Computed values

Al₇N₃Sb₄ [R3] by PET-OMat-S (machine-learned potential) => atomic volume 19.0 Å^3/atom
Fe₂Co₃Ge [P3̄m1], under uniaxial strain of -2% in the [0001] direction by MACE-MPA-0 (machine-learned potential) => atomic volume 11.6 Å^3/atom
NbTaC₂ [P4mm] by r²SCAN => mass density 11.06 g/cm3, mean nearest-neighbour distance 2.217 Å, lattice constant a 3.161 Å, c lattice constant 13.44 Å, Nb-site bond length averaged over the 6 nearest neighbours 2.244 Å
Ta₃ZrC₄ [P6̄m2] by PBEsol => formation energy per atom -0.63 eV per atom
Cu₂CdSnS₂Te₂ [C2] by HSE06 => calculated band gap Eg 0.97 eV
HfAg₂Au [I4/mmm] by PBEsol (remark: without LO-TO splitting) => top zone-centre optical mode 169 cm^-1
InSbO₃ [R3m] by PBEsol => hole effective mass mh* harmonically averaged over directions 1.887 m_e, isotropic shear modulus μ (Hill approximation) 25.37 GPa, Young's modulus (Voigt–Reuss–Hill average) 68.81 GPa, elastic constant C11 158.4 GPa, elastic constant C12 100.2 GPa
In₂Ga₂Al₃As₇ [R3m] by LDA (remark: doubtful: the gap is so narrow that the bands may be inverted) => hole effective mass mh* harmonically averaged over directions 0.107 m_e